Calculated properties

Calculations on Ta5C3P2 in R-3m with PBEsol yield an average volume per atom of 13 Å3/atom. With MS-PBEl, we obtain for Lu2IrCo in P4/mmm (at p = 10 GPa) an average volume per atom of 17 Å3/atom. With r2SCAN, we obtain for K2Li2HfSe4 in C2/m an average volume per atom of 24 Å3/atom. Calculations on CoPtPdCu in F-43m with MACE-MPA-0 (machine-learned potential) yield an average volume per atom of 14 Å3/atom.